DFT results

Fe4PtNi3 (C2/m) by EAM (force field) (remark: without LO-TO splitting) -> highest phonon wavenumber at q = 0 (without LO–TO splitting) 290 cm⁻¹
C15 LuNi2, +0.8% axial strain in the [001] direction by PW91 -> average DOS within approximately ±0.2 eV of the Fermi level 0.677 states/eV per atom
Ca2AuAs (Fm-3m), -1.5% biaxial strain in the (110) plane by PBEsol -> min. optical phonon freq. at Γ (imag. as negative) 61.11 cm⁻¹
Sn5SSe5Te4 (P3m1, trigonal) by PBE+D3(BJ) -> density ρ 6.293 g/cm3, ⟨d_NN⟩ 2.790 angstrom, a 3.901 angstrom, length of lattice vector c 30.65 angstrom, average Sn-site bond length (6 nearest neighbors) 2.818 angstrom